Simulation summary

Compound; Case; Functional; Remark; Trap energy ET − EV for the +2/0 transition, referenced to the Si valence band [eV]
O vacancy near the interfaces of HfO2 over SiO2 on Si(001); 4.6 Å from the second SiO2/HfO2 interface, numbered 3, into amorphous HfO2, 3 Hf bonded; TASK; "one site in one model; includes a wider rearrangement of the stack; not converged with the cell's size; a lower structure may be missing; the same calculation in HSE06 missed its lab check"; 0.47